| crystal | case | theory | calculated energy gap [eV] |
|---|---|---|---|
| Mo3Se4S2 | sheet | PBE | 1.51 |